Computed values

- δ-Pd₂Al₃ (P-3m1): rev-vdW-DF2 (remark: counts from a falsely ferromagnetic state of an element) heat of formation -0.77 eV atom⁻¹
- perovskite SrTiO₃/BaTiO₃ (110) superlattice, 3 and 1 cation planes in turn, stress-free, space group Pm, pseudocubic axes a ≤ b: GGA-PBEsol (remark: the same calculation in r2SCAN+rVV10 missed its lab check; functionals disagree on how polar it is; the cell is polar, so this may be a frozen ferroelectric's response; its symmetry isn't settled; omits the quantum motion that keeps real SrTiO3 non-polar) soft-mode wavenumber along a 100 1/cm, polar soft-mode frequency ωSM along b 100 1/cm, soft-mode frequency along the c axis 79 1/cm, ratio of the soft-mode dielectric strength to the ionic permittivity along a 0.28, soft-mode fraction of the ionic dielectric constant along b 0.28, proportion of the ionic dielectric response along c arising from the soft phonon 0.54
- wurtzite GaN with 33.3% In on the cation sublattice, stress-free, one quasi-random Ga32In16N48 cell: r2SCAN+rVV10 (remark: the same calculation in HSE06 missed its lab check) theoretical bandgap (counting any defect levels) 1.30 eV
- gas-phase dissociation AlH(NEtMe2) → Al(NEtMe2) + H: ωB97M-V//ωB97X-D3(BJ) (remark: not checked against measurements) 0 K bond dissociation energy 3.22 eV
- zinc-blende GaSb (F-43m), C on Ga's site: r2SCAN+rVV10 with HSE06 band edges (remark: a lower state may be missing; this method missed its lab check) highest stable charge state 1 e
- Mo(CO)6 adsorbed on Mo(110) precovered with 4.6 CO per nm², 1.75 nm² cell: rev-vdW-DF2 (remark: this method missed its lab check on clean surfaces) adsorption energy, with more negative values meaning stronger binding -4.41 eV, change in adsorption energy relative to the clean surface (positive = weaker binding) 0.28 eV
- wurtzite Ga0.75Sc0.25N with Lu on 8.33% of the cation sites, stress-free, one quasi-random Ga32Sc12Lu4N48 cell, single domain: r²SCAN (remark: not checked against measurements) elastic constant C11 277 GPa, elastic constant C12 138 GPa, elastic constant C13 119 GPa, elastic constant C33 228 GPa, elastic constant C44 77 GPa
- Si-O bond breaking by HF(aq) in a cluster model of HSQ (SiH(OH)₂-OSiH₃), 3 further explicit waters, etchant at 1 mol/L, associative path: LC-ωPBE-D3(BJ)/SMD//B3LYP-D4 (remark: this method missed its lab check; in ωB97M-V/SMD it lies below a neighboring minimum, so is no barrier from that side) ΔG of TS2 vs. separated reactants (H transfer, 25 °C) 38.2 kJ/mol, ΔG(separated reactants → Si-O cleavage TS3) at 25 °C 37.8 kJ/mol